We ran r²SCAN+rVV10 on CuAl2-type iron distannide (-2.4% biaxial strain in the (001) plane) (remark: doubtful) and found that its energy relative to the unstrained cell is 13.49 meV/atom and its mean in-plane stress, positive in tension is -5.037 GPa. We ran DFT-LDA on hexagonal Mg1 Pb1 S1 Se1 in P6̄m2, #187 (+0.8% biaxial strain in the (0001) plane) and found that its energy relative to the unstrained cell is 0.833 meV/atom and its mean in-plane stress, positive in tension is 0.877 GPa. We ran SCAN+rVV10 on tetragonal tantalum phosphide in I4₁md, #109 (-2% uniaxial strain along [001]) and found that its energy relative to the unstrained cell is 5.039 meV/atom and its uniaxial stress, positive in tension is -4.976 GPa. When orthorhombic As1 Hg1 Sb1 Sr2 in Cmc2₁, #36 (+1% biaxial strain in the (001) plane, other dimensions held) is calculated with DFT (r2SCAN), the energy relative to the unstrained cell is 1.846 meV/atom and the mean in-plane stress, positive in tension is 0.995 GPa. We ran DFT (PBEsol) on rhombohedral Sb4 Te3 in R3̄m, #166 (-4.5% uniaxial strain along [11-20]) (remark: doubtful: it relaxed to a cell whose proportions differ from the given one's by over 8%) and found that its energy relative to the unstrained cell is 10.03 meV/atom and its uniaxial stress, positive in tension is -2.282 GPa. We ran PET-OMat-S (machine-learned potential) on hexagonal Ni7 W1 in P6̄m2, #187 (+3% uniaxial strain along [1-100], other dimensions held) and found that its energy relative to the unstrained cell is 10.43 meV/atom and its uniaxial stress, positive in tension is 9.551 GPa. We ran PET-OMat-S (machine-learned potential) on monoclinic zinc metavanadate in C2, #5 (-2% uniaxial strain along [100]) and found that its energy relative to the unstrained cell is 0.851 meV/atom and its uniaxial stress, positive in tension is -0.802 GPa. When stannite Cu₂HgGeS₄ in I4̄2m, #121 (-1% biaxial strain in the (110) plane) is calculated with DFT (r2SCAN), the energy relative to the unstrained cell is 1.693 meV/atom and the mean in-plane stress, positive in tension is -1.375 GPa. When MnP-type vanadium monosulfide (-2.4% biaxial strain in the (010) plane) is calculated with DFT (r2SCAN) (remark: doubtful), the energy relative to the unstrained cell is 15.86 meV/atom. When hexagonal barium nickelate in P6₃mc, #186 (+2.25% biaxial strain in the (0001) plane) is calculated with BEEF-vdW, the energy relative to the unstrained cell is 6.881 meV/atom and the mean in-plane stress, positive in tension is 3.685 GPa. We ran PET-MAD-S 1.6 (machine-learned potential) on Sr4SeTe3 in Cmmm (-1.2% uniaxial strain along [100]) and found that its energy relative to the unstrained cell is 0.835 meV/atom and its uniaxial stress, positive in tension is -0.625 GPa. We ran SevenNet-0 (machine-learned potential) on ZnWO4 in P2/c (+2% uniaxial strain along [001]) and found that its energy relative to the unstrained cell is 2.291 meV/atom and its uniaxial stress, positive in tension is 3.193 GPa. When Pt6GaGe in I-42m (+1.6% biaxial strain in the (001) plane, other dimensions held) is calculated with PET-OMat-S (machine-learned potential), the energy relative to the unstrained cell is 10.26 meV/atom and the mean in-plane stress, positive in tension is 6.312 GPa. When B19 TiAu martensite (+0.75% uniaxial strain along [010]) is calculated with PET-OMat-S (machine-learned potential), the energy relative to the unstrained cell is 0.160 meV/atom and the uniaxial stress, positive in tension is 0.421 GPa. When zinc-blende BeSe in F-43m (-3% biaxial strain in the (111) plane) is calculated with PET-OMat-S+D3(BJ) (machine-learned potential), the energy relative to the unstrained cell is 19.52 meV/atom and the mean in-plane stress, positive in tension is -6.562 GPa. When orthorhombic Cd1 Hg1 Se1 Te1 in Pmm2, #25 (+1% biaxial strain in the (010) plane) is calculated with vdW-DF2, the energy relative to the unstrained cell is 1.258 meV/atom and the mean in-plane stress, positive in tension is 0.560 GPa.